Computed values

Formula	Symmetry	Functional	Remark	Result
PbO	Pmn2_1	rev-vdW-DF2	-	lowest optical phonon at the zone centre (negative if imaginary) 51.49 cm⁻¹
Li4KNBr2	R-3m	PBEsol	-	bulk modulus 31 GPa
ZnAu2MgBa	I-4m2	HSE06	-	volume 24.4 Å³ per atom
Sn2OH2	C2/m	r2SCAN	doubtful: it includes the strain energy of another functional's geometry	formation energy -0.29 eV per atom